Simulation summary

Crystal	System	Functional	Remark	Energy of the transition state above the separated reactants [eV]	Backward barrier from the adsorbed products [eV]
silanol-terminated SiO2(101) in the α-cristobalite structure, α_OH = 4.9 OH/nm² (single silanols only)	reaction O-Co(EtCp)* + H2O → O-Co(OH)* + EtCpH (co-reactant's ligand exchange; following O-H* + Co(EtCp)2 → O-Co(EtCp)* + EtCpH; the grafted Co is bonded to one O and one OH of the surface), 1.63 nm² cell	HSE06-D3(BJ)//r²SCAN+rVV10	r2SCAN+rVV10 missed its lab check on barriers; a spin crossing wasn't calculated	0.27	0.53